[r2SCAN] 4H-SiC, complex of Si-site Se and a Si monovacancy (SeSi–VSi), at the global minimum of its migration energy profile (remark: a rival form or path lies close; the supercell may bias an open shell's anisotropy; not checked against measurements): lowest principal value of the force dipole tensor at defect charge q = +1, Fermi level at the top of the valence band (positive when it dilates the crystal) = -24.2 eV, second-largest principal value of the elastic dipole tensor Pij at q = +1 with the Fermi level at the valence band edge (positive sign for expansion) = -2.9 eV, maximum principal elastic dipole, charge +1, EF − E_VBM = 0 (positive for expansion) = 5.6 eV
[DD-r2SCAN] o-HfO2 (space group Pca2_1), complex of Hf-site Mg and H in an interstitial position (Mg_{Hf}–H_{i}), ground-state configuration in each charge state (remark: the pair may not be bound; not checked against measurements): lowest principal value of the force dipole tensor at defect charge q = -3, Fermi level at the top of the valence band (positive when it dilates the crystal) = 1.1 eV, second-largest principal value of the elastic dipole tensor Pij at q = -3 with the Fermi level at the valence band edge (positive sign for expansion) = 12.9 eV, maximum principal elastic dipole, charge -3, EF − E_VBM = 0 (positive for expansion) = 16.0 eV